First-principles data

- holmium oxysulfate (Ho2O2(SO4)) (#15): r²SCAN+rVV10 density 7.43 g cm⁻³, E_compound − E_competing phases -77 meV/atom
- full-Heusler MnPd2Sn: r²SCAN shear modulus G 35 GPa, Young's modulus E 98 GPa
- NbO4RbTl2 (1 1 0) surface (#44): r²SCAN surface energy per unit area 0.26 J/m²
- MgRh6As4 (P-6m2), (20-21) surface: r²SCAN surface energy per unit area 1.22 J/m²
- Ag2HgO2 (1 1 0) surface (#96): r²SCAN surface energy per unit area 0.53 J/m²
- CaCu6Ge2 (#123), wavelength: 555, thickness: 200: PBEsol, from the optical spectrum Drude plasma frequency 5.74 eV
- YAM (YAM): HSE computed energy band gap 6.03 eV
- O2PdRb3 (#58): r²SCAN K_0 23 GPa
- Cl2Li5PSe4 (1 1 1) surface (#38): r²SCAN+rVV10 (remark: perhaps lowered by a distortion) surface energy per unit area 0.39 J/m²
- I2Pm2Tl (#166): r²SCAN+rVV10, harmonic r2SCAN frequency of the softest cell-doubling mode (imaginary shown as negative) 12 cm^-1, highest Γ-point phonon frequency without LO-TO splitting (r2SCAN) 152 cm^-1, lowest zone-centre optical mode frequency calculated with r2SCAN (negative if imaginary) 50 cm^-1, mean phonon wavenumber at the r²SCAN level 88 cm^-1, r2SCAN ZPE 16.3 meV/atom, ratio of upper to lower edge energy of the lowest-energy phonon gap with the r2SCAN meta-GGA (taken as 1 if gapless) 1
- Cr3Mg2S8Sc (#166): r²SCAN+rVV10 net magnetic moment μ 0.00 μB per atom
- zinc azide (Zn(N3)2) (#5): Meep, on r²SCAN with the gap of HSE06 metalens zone efficiency at 365 nm 49.4 %